rhombohedral RbSbF6 [R-3] / GW (G0W0@r²SCAN) / calculated Eg (direct): 10.55 eV / quasiparticle weight at the valence band maximum: 0.81 / Z_CBM: 0.88 / calculated band gap including spin-orbit coupling: 10.52 eV / calculated smallest same-k valence-to-conduction gap with SOC: 10.55 eV
monoclinic C5H14AsNO4 [P21] / r²SCAN+rVV10 / calculated Eg (direct): 5.35 eV
LuHI2 [P63/mmc] / HSE / calculated Eg (direct): 4.02 eV / calculated band gap including spin-orbit coupling: 3.49 eV / calculated smallest same-k valence-to-conduction gap with SOC: 3.83 eV
monoclinic TlIBr4 [C2/c] / HSE / calculated Eg (direct): 1.78 eV / calculated band gap including spin-orbit coupling: 1.70 eV / calculated smallest same-k valence-to-conduction gap with SOC: 1.70 eV